At the PBEsol + Boltzmann transport with a constant mean free path level, NbNiB [Cmcm, orthorhombic] (crystal structure from r2SCAN, cell edges c, a, b in order of increasing length) (remark: the same calculation in r2SCAN missed its lab check; the mean Hall coefficient's sign depends on the scattering that is assumed; so anisotropic that a polycrystal's value can lie far from the mean) shows an ordinary low-field Hall coefficient RH for B ∥ a at 295 K (negative for electrons) of -0.847 ×10⁻¹⁰ m³/C, an ordinary Hall effect (OHE) coefficient in a weak b-axis magnetic field at 295 K (negative for electrons) of 3.16 ×10⁻¹⁰ m³/C, an initial slope dρ_H/dB of the ordinary Hall resistivity at 295 K for B ∥ c (negative if electron-like) of -2.03 ×10⁻¹⁰ m³/C and a direction-averaged ordinary low-field Hall coefficient RH at 295 K (negative for electrons) of 0.096 ×10⁻¹⁰ m³/C.
At the r²SCAN level, hexagonal wurtzite AlN with a cation-site Zn fraction of 2.08% and an anion-site O fraction of 2.08% (no applied stress, one SQS realization with cell contents Al47ZnN47O) (remark: not checked against measurements) shows a unit-cell edge length a of 3.110 angstrom and a c-axis lattice constant of 4.984 angstrom.
According to r2SCAN+rVV10, the etch step NF3(g) → F (on 2 Mo) + NF2 (near the surface, with no covalent bond to it) (NF3 breaking its N-F bond) on monolayer MoS2, with one top S in 16 missing (1.40 nm² cell) (remark: the path was followed in a higher electronic state) has a change Δp in the outward component of the cell's electric dipole moment from the starting surface to the final state with products adsorbed of -0.01 e Å.
At the RPBE//rev-vdW-DF2 level, the (110) facet of Al3Ta [I4/mmm, tetragonal] (outer planes as cut: Al2/AlTa/Al2/AlTa at depths of 0.0/1.4/2.7/4.1 Å, axes: 3.8 × 3.8 × 8.6 Å) (remark: not checked against measurements) shows an E_vac − EF of 3.79 eV. Experiment gives Al3Ta (phase not stated) a work function of 3 eV (1500 K, approximate).